Calculated properties

compound  symmetry  system  theory  remark  result
In3Ga5Se5S3  P3m1, No. 156  at 1 GPa  AK13  -  calculated smallest direct gap 1.921 eV
InAlWO6  P-31c, No. 163  (11-20) plane strained biaxially by -2.4%  GGA-PBEsol  doubtful  hole mass (harmonic mean over directions) 1.612 m_e